Calculations on Ca3Mg [#194] with r²SCAN yield a shortest Ca–Ca distance of 3.65 angstrom and a minimum calcium–magnesium bond distance d_min of 3.69 angstrom.